First-principles data

Within hybrid DFT (HSE06), CsVF5 (space group C2/c) is found to have a theoretical minimum direct energy gap of 3.34 eV.
Ge3As2P (space group C2/m) was studied in r2SCAN+rVV10 shifted to the HSE06 gap, where its long-wavelength refractive index equals 3.52, its ε∞ equals 12.4, its real part of the complex refractive index at 589 nm equals 4.08, its long-wavelength Δn equals 0.018, its birefringence at a wavelength of 589 nm equals 0.484 and its lowest photon energy with direct absorption coefficient α_dir ≥ 1 μm⁻¹ equals 1.39 eV.
monoclinic Sr₅Mn₂N₆ (space group C2/c) was studied in r2SCAN shifted to the HSE06 gap, where its long-wavelength refractive index equals 2.58, its ε∞ equals 6.68, its real part of the complex refractive index at 589 nm equals 2.93, its long-wavelength Δn equals 0.118, its birefringence at a wavelength of 589 nm equals 0.193 and its lowest photon energy with direct absorption coefficient α_dir ≥ 1 μm⁻¹ equals 1.61 eV.
cubic Zr₆Rh₇Al₁₆ (space group Fm3̄m) was studied in DFT (r2SCAN), where its cell volume per atom equals 15.9 Å³ per atom.
Within DFT (r2SCAN), orthorhombic La₂Ag₄Al₅ (space group Fmmm) is found to have a 3p orbital population per Al atom (occupied states) of 2.4 and an aluminum 3p band centre (filled states only, Fermi level at zero) of -3.08 eV.
orthorhombic Cu₃Au₃Zn₂ (space group Immm) was studied in DFT (r2SCAN), where its E_form equals -0.12 eV per atom.
Within r2SCAN+U, monoclinic Ca₅Mn₄O₉ (space group Cm) is found to have a me* of 0.42 m₀.
HIO3 (space group P212121) was studied in r2SCAN+rVV10, where its me* equals 1.60 m₀.